compound	space group	system	functional	result
Ca1 O10 P2 V2	#43	-	r2SCAN+U	D$_{calc}$ 3.63 g/cm3; ΔE vs. competing phases -20 meV/atom
Bi1 La1 O2	#194	without spin polarization	r2SCAN+rVV10	D$_{calc}$ 7.54 g/cm3; cohesive energy (E$_{coh}$) 5.60 eV/atom; Fermi-level density of states 0.142 per eV per atom
Fe2 Mg1 Sr1	#129	-	r2SCAN meta-GGA	D$_{calc}$ 3.84 g/cm3; ΔE vs. competing phases 64 meV/atom; cohesive energy (E$_{coh}$) 3.19 eV/atom; Fermi-level density of states 0.80 per eV per atom
Mn1 N5 Y4	#156	-	r2SCAN meta-GGA	D$_{calc}$ 5.73 g/cm3; ΔE vs. competing phases 24 meV/atom; cohesive energy (E$_{coh}$) 6.03 eV/atom; Fermi-level density of states 0.05 per eV per atom
strontium indate	#63	-	r2SCAN meta-GGA	D$_{calc}$ 6.74 g/cm3; cohesive energy (E$_{coh}$) 4.77 eV/atom
Mo2 V1	#12	-	r2SCAN meta-GGA	D$_{calc}$ 9.09 g/cm3; ΔE vs. competing phases 8 meV/atom; cohesive energy (E$_{coh}$) 5.43 eV/atom; Fermi-level density of states 0.54 per eV per atom
Ni4 P3 Ti2	#38	-	r2SCAN+rVV10	D$_{calc}$ 6.63 g/cm3; ΔE vs. competing phases 18 meV/atom; cohesive energy (E$_{coh}$) 5.39 eV/atom; Fermi-level density of states 0.47 per eV per atom
Hg1 Pd3 Te4	#12	-	r2SCAN+rVV10	D$_{calc}$ 8.43 g/cm3; ΔE vs. competing phases 88 meV/atom; cohesive energy (E$_{coh}$) 3.27 eV/atom; Fermi-level density of states 0.57 per eV per atom
In2 Sn5 V3	#12	-	r2SCAN meta-GGA	D$_{calc}$ 7.41 g/cm3; ΔE vs. competing phases 37 meV/atom; cohesive energy (E$_{coh}$) 3.56 eV/atom; Fermi-level density of states 0.41 per eV per atom
Ge1 O7 W2	#2	-	r2SCAN+U+rVV10	D$_{calc}$ 7.29 g/cm3; ΔE vs. competing phases 76 meV/atom
full-Heusler ScPd$_{2}$Pb	-	-	r2SCAN meta-GGA	D$_{calc}$ 10.56 g/cm3; ΔE vs. competing phases 9 meV/atom; cohesive energy (E$_{coh}$) 4.46 eV/atom; Fermi-level density of states 0.44 per eV per atom
Ge1 Sr6	#164	-	r2SCAN meta-GGA	D$_{calc}$ 2.70 g/cm3; cohesive energy (E$_{coh}$) 2.23 eV/atom; Fermi-level density of states 0.55 per eV per atom